Simulation summary

Compound  Symmetry  System  Method  Remark  Result
tetragonal NiIr  P4/mmm  -  r²SCAN  -  cell volume per atom 12.5 A^3/atom
BeCN2  Cmc21  -  r²SCAN  -  volumetric mass density 3.05 g/cc; cohesive energy 5.66 eV/atom
monoclinic C5H4 (20-1) surface  P21/m  -  r2SCAN+rVV10  -  surface energy σ 0.17 J/m²
monoclinic Mg3Al3N5  P21/c  start: r²SCAN  derived from DFT (r2SCAN)  -  band gap of the r2SCAN starting point for G0W0 2.74 eV
Ni4Pd11ZnSe2  P4/mmm  double counting: fixed, bands: r2scan, kelvin: 600  r2SCAN+DMFT at 600 K with a fixed double counting  -  DMFT magnetic-ion character of the band-edge states (lesser of the two edge values, 0 if there is no gap or a broad band defines it) 0.00 %
tetragonal Cu4Si3  P-4m2  -  r²SCAN  -  formation energy 0.00 eV/atom
MnNb2MoN2  P4mm  -  r²SCAN  -  formation energy -0.81 eV/atom
monoclinic TlFeTe2  P21/c  -  r2SCAN+rVV10  -  cell volume per atom 31.5 A^3/atom
orthorhombic YSbSe4  Pmn21  -  r2SCAN+rVV10  -  total magnetic moment per atom 0.00 μ_B/atom
monoclinic Mn5Fe2S8  P2  -  r²SCAN  -  largest atom-resolved magnetic moment 4.13 μB; saturation magnetization 0.18 T; FM stabilisation energy against the most favourable competing order -303 meV per magnetic atom
orthorhombic DyPtAu  Pnma  -  r²SCAN  4f moments left out  total magnetic moment per atom 0.00 μ_B/atom
tetragonal Fe6CoRh2 (109) surface  I4/mmm  -  r²SCAN  -  surface energy σ 2.42 J/m²
LiPt2ScO6  Cmmm  -  r²SCAN  -  theoretical smallest valence-to-conduction band separation at the same k-point 1.94 eV
orthorhombic Ca2Au2O3  Ibam  -  r²SCAN  -  total magnetic moment per atom 0.00 μ_B/atom
triclinic RuCu3Si3  P1  -  r²SCAN  -  total magnetic moment per atom 0.00 μ_B/atom
orthorhombic Nb5B3  Cmcm  -  r²SCAN  -  cell volume per atom 13.1 A^3/atom